Calculated properties

Crystal, Space group, Theory, γ_surf [J/m^2]
(0001) B₈Hf₃V surface, P6/mmm, DFT (r2SCAN), 3.72